Computed values

crystal, system, method, remark, areal density of contacts from the film's Zr to the electrode's Al [per nm²], shortest length of contacts from the film's Zr to the electrode's Al [Å], mean length of contacts from the film's Zr to the electrode's Al [Å], areal density of contacts from the film's Hf to the electrode's Al [per nm²], shortest length of contacts from the film's Hf to the electrode's Al [Å], mean length of contacts from the film's Hf to the electrode's Al [Å]
a shorted capacitor of polar (Pca21) Hf0.5Zr0.5O2 (001) between IrAl(110) electrodes, "8 cation planes thick, ordered alloy, CsCl-type IrAl strained to fit the film, abrupt single-domain model, polarization counted from cubic fluorite, at the interface that the polarization points toward", r2SCAN+rVV10, not checked against measurements, 6.3, 2.91, 3.10, 7.6, 2.93, 3.17